First-principles data

Within r2SCAN, Mg3Pd2Ga9 (Immm, #71) is found to have an interband ε2 (3 eV) of 18 and an interband ε2 (5 eV) of 6.0.
CoNiGa2 (P4/mmm, #123) was studied in r2SCAN, where its interband ε2 (3 eV) equals 9.7 and its interband ε2 (5 eV) equals 11.
Within r2SCAN, Ca2Pd2In (Cmmm, #65) is found to have an interband ε2 (0.5 eV) of 39, an interband ε2 (0.75 eV) of 16, an interband ε2 (1 eV) of 15, an interband ε2 (1.25 eV) of 12, an interband ε2 (1.5 eV) of 11 and an interband ε2 (2 eV) of 12.
SrIrGa2 (Pmmn) was studied in r2SCAN, where its interband ε2 (0.5 eV) equals 42, its interband ε2 (0.75 eV) equals 42, its interband ε2 (1 eV) equals 37, its interband ε2 (1.25 eV) equals 26, its interband ε2 (1.5 eV) equals 20 and its interband ε2 (2 eV) equals 12.
LaCu6Ge2 (P4/mmm, #123) was studied in r2SCAN, where its interband ε2 (3 eV) equals 10 and its interband ε2 (5 eV) equals 7.7.
In5Sn (C2/m) was studied in r2SCAN, where its interband ε2 (0.5 eV) equals 109, its interband ε2 (0.75 eV) equals 38, its interband ε2 (1 eV) equals 25, its interband ε2 (1.25 eV) equals 24, its interband ε2 (1.5 eV) equals 32 and its interband ε2 (2 eV) equals 23.
Within r2SCAN, Y2FeIr4B4 (Fmmm, #69) is found to have an interband ε2 (0.5 eV) of 20, an interband ε2 (0.75 eV) of 15, an interband ε2 (1 eV) of 27, an interband ε2 (1.25 eV) of 22, an interband ε2 (1.5 eV) of 26 and an interband ε2 (2 eV) of 24.
Within r2SCAN, Ca2Zn6Ga (P-3m1, #164) is found to have an interband ε2 (3 eV) of 10 and an interband ε2 (5 eV) of 4.6.